formula; case; functional; remark; net Hf growth per cycle (300 °C) [atoms/nm²]; net N growth per cycle (300 °C) [atoms/nm²]
HfN thermal ALD with alternating HfF4 and (CH3)3CNH2 pulses, HfF4 first, on HfN(100) with mixed Hf–N termination; doses: 10 Pa for 2 s then 100 Pa for 10 s, with 5 s purges; a mean-field microkinetic model on rev-vdW-DF2 (worse than guessing on published processes); "this model missed its lab check; the model lacks some of a nitride's states, so a lack of growth may be false; no growth of HfN; that may be false, as this functional puts deposition too far uphill"; 0.00; 0.00